Computed values

Formula & Space group & Method & Elastic constant C33 [GPa] & Elastic constant C44 [GPa] & Poisson's ratio (Hill average) & Longitudinal speed of sound in a polycrystal [km/s] & Transverse speed of sound in a polycrystal [km/s] & Elastic Debye temperature [K] \\
\hline
SrScPt$_2$Ga$_2$ & P$\bar{3}$m1 & r2SCAN & 100.8 & 22.28 & 0.343 & 3.793 & 1.853 & 225.8 \\
Ag5Pt2 & I4/mmm & r2SCAN & 160.1 & 51.54 & 0.365 & 3.766 & 1.735 & 228.3 \\
CdSbAs & P3m1 & LDA & 93.41 & 47.70 & 0.313 & 3.897 & 2.034 & 237.3 \\
Sr2ScTaO6 & P4/mmm & PBEsol & 310.0 & 67.23 & 0.262 & 6.822 & 3.873 & 542.3 \\